| crystal | symmetry | theory | result |
|---|---|---|---|
| CaCo2ZnGe2 | P-3m1 | DFT-r2SCAN | imaginary part of the interband dielectric function at 0.5 eV 41; imaginary part of the interband dielectric function at 0.75 eV 22; imaginary part of the interband dielectric function at 1 eV 14; imaginary part of the interband dielectric function at 1.25 eV 17; imaginary part of the interband dielectric function at 1.5 eV 23; imaginary part of the interband dielectric function at 2 eV 14 |
| NdRu2P2 | I4/mmm | DFT-r2SCAN | imaginary part of the interband dielectric function at 3 eV 12; imaginary part of the interband dielectric function at 5 eV 10 |
| Sc5RhPd2 | Pbam | DFT-r2SCAN | imaginary part of the interband dielectric function at 3 eV 11; imaginary part of the interband dielectric function at 5 eV 8.6 |
| ScHf2Ag | Pmma | DFT-r2SCAN | imaginary part of the interband dielectric function at 0.5 eV 65; imaginary part of the interband dielectric function at 0.75 eV 54; imaginary part of the interband dielectric function at 1 eV 35; imaginary part of the interband dielectric function at 1.25 eV 26; imaginary part of the interband dielectric function at 1.5 eV 21; imaginary part of the interband dielectric function at 2 eV 21 |
| CaY2 | I4/mmm | DFT-r2SCAN | imaginary part of the interband dielectric function at 0.5 eV 49; imaginary part of the interband dielectric function at 0.75 eV 31; imaginary part of the interband dielectric function at 1 eV 31; imaginary part of the interband dielectric function at 1.25 eV 32; imaginary part of the interband dielectric function at 1.5 eV 22; imaginary part of the interband dielectric function at 2 eV 15 |
| Sc6FeAs2 | P-62m | DFT-r2SCAN | imaginary part of the interband dielectric function at 0.5 eV 42; imaginary part of the interband dielectric function at 0.75 eV 33; imaginary part of the interband dielectric function at 1 eV 29; imaginary part of the interband dielectric function at 1.25 eV 26; imaginary part of the interband dielectric function at 1.5 eV 21; imaginary part of the interband dielectric function at 2 eV 14 |
| La3Cu2Zn9 | Immm | DFT-r2SCAN | imaginary part of the interband dielectric function at 3 eV 8.7; imaginary part of the interband dielectric function at 5 eV 7.8 |
| BaNb2As2 | I4/mmm | DFT-r2SCAN | imaginary part of the interband dielectric function at 0.5 eV 10; imaginary part of the interband dielectric function at 0.75 eV 8.9; imaginary part of the interband dielectric function at 1 eV 9.5; imaginary part of the interband dielectric function at 1.25 eV 11; imaginary part of the interband dielectric function at 1.5 eV 13; imaginary part of the interband dielectric function at 2 eV 11 |
| LaPd4Zn6 | P-6m2 | DFT-r2SCAN | imaginary part of the interband dielectric function at 3 eV 7.2; imaginary part of the interband dielectric function at 5 eV 5.0 |
| VRh2Ir | Amm2 | DFT-r2SCAN | imaginary part of the interband dielectric function at 0.5 eV 56; imaginary part of the interband dielectric function at 0.75 eV 48; imaginary part of the interband dielectric function at 1 eV 40; imaginary part of the interband dielectric function at 1.25 eV 46; imaginary part of the interband dielectric function at 1.5 eV 59; imaginary part of the interband dielectric function at 2 eV 63 |
| BaMgAg4Zn2 | R-3m | DFT-r2SCAN | imaginary part of the interband dielectric function at 3 eV 7.3; imaginary part of the interband dielectric function at 5 eV 3.4 |
| Hf2PtGa2 | P4/mbm | DFT-r2SCAN | imaginary part of the interband dielectric function at 0.5 eV 19; imaginary part of the interband dielectric function at 0.75 eV 20; imaginary part of the interband dielectric function at 1 eV 20; imaginary part of the interband dielectric function at 1.25 eV 21; imaginary part of the interband dielectric function at 1.5 eV 22; imaginary part of the interband dielectric function at 2 eV 19 |
| Y4Pt2Zn | R-3m | DFT-r2SCAN | imaginary part of the interband dielectric function at 0.5 eV 77; imaginary part of the interband dielectric function at 0.75 eV 60; imaginary part of the interband dielectric function at 1 eV 32; imaginary part of the interband dielectric function at 1.25 eV 23; imaginary part of the interband dielectric function at 1.5 eV 15; imaginary part of the interband dielectric function at 2 eV 8.5 |
| Ca5Au4Ga | P4/mmm | DFT-r2SCAN | imaginary part of the interband dielectric function at 0.5 eV 57; imaginary part of the interband dielectric function at 0.75 eV 29; imaginary part of the interband dielectric function at 1 eV 12; imaginary part of the interband dielectric function at 1.25 eV 6.3; imaginary part of the interband dielectric function at 1.5 eV 4.9; imaginary part of the interband dielectric function at 2 eV 4.1 |
| La6RuIr2Pd | R3 | DFT-r2SCAN | imaginary part of the interband dielectric function at 0.5 eV 45; imaginary part of the interband dielectric function at 0.75 eV 33; imaginary part of the interband dielectric function at 1 eV 30; imaginary part of the interband dielectric function at 1.25 eV 27; imaginary part of the interband dielectric function at 1.5 eV 23; imaginary part of the interband dielectric function at 2 eV 17 |
| Mg15Cu | P-6m2 | DFT-r2SCAN | imaginary part of the interband dielectric function at 0.5 eV 29; imaginary part of the interband dielectric function at 0.75 eV 66; imaginary part of the interband dielectric function at 1 eV 141; imaginary part of the interband dielectric function at 1.25 eV 63; imaginary part of the interband dielectric function at 1.5 eV 29; imaginary part of the interband dielectric function at 2 eV 9.0 |
| Ti4CuInN2 | P-6m2 | DFT-r2SCAN | imaginary part of the interband dielectric function at 3 eV 14; imaginary part of the interband dielectric function at 5 eV 11 |
| NbPt12Al3 | P4/mmm | DFT-r2SCAN | imaginary part of the interband dielectric function at 0.5 eV 32; imaginary part of the interband dielectric function at 0.75 eV 31; imaginary part of the interband dielectric function at 1 eV 30; imaginary part of the interband dielectric function at 1.25 eV 33; imaginary part of the interband dielectric function at 1.5 eV 34; imaginary part of the interband dielectric function at 2 eV 36 |
| YNiRhIn | F-43m | DFT-r2SCAN | imaginary part of the interband dielectric function at 0.5 eV 46; imaginary part of the interband dielectric function at 0.75 eV 35; imaginary part of the interband dielectric function at 1 eV 33; imaginary part of the interband dielectric function at 1.25 eV 21; imaginary part of the interband dielectric function at 1.5 eV 14; imaginary part of the interband dielectric function at 2 eV 14 |
| W5RuIr6 | Immm | DFT-r2SCAN | imaginary part of the interband dielectric function at 0.5 eV 118; imaginary part of the interband dielectric function at 0.75 eV 73; imaginary part of the interband dielectric function at 1 eV 55; imaginary part of the interband dielectric function at 1.25 eV 44; imaginary part of the interband dielectric function at 1.5 eV 36; imaginary part of the interband dielectric function at 2 eV 33 |
| CsCl-type CdO | - | DFT-r2SCAN | imaginary part of the interband dielectric function at 0.5 eV 0.21; imaginary part of the interband dielectric function at 0.75 eV 0.03; imaginary part of the interband dielectric function at 1 eV 0.21; imaginary part of the interband dielectric function at 1.25 eV 2.6; imaginary part of the interband dielectric function at 1.5 eV 3.0; imaginary part of the interband dielectric function at 2 eV 3.3 |
| Mg2IrPt | P4/mmm | DFT-r2SCAN | imaginary part of the interband dielectric function at 3 eV 8.2; imaginary part of the interband dielectric function at 5 eV 6.0 |
| Sc2Ir3Si5 | Ibam | DFT-r2SCAN | imaginary part of the interband dielectric function at 3 eV 15; imaginary part of the interband dielectric function at 5 eV 10 |
| WPd2Pt | P4mm | DFT-r2SCAN | imaginary part of the interband dielectric function at 0.5 eV 74; imaginary part of the interband dielectric function at 0.75 eV 46; imaginary part of the interband dielectric function at 1 eV 38; imaginary part of the interband dielectric function at 1.25 eV 38; imaginary part of the interband dielectric function at 1.5 eV 32; imaginary part of the interband dielectric function at 2 eV 25 |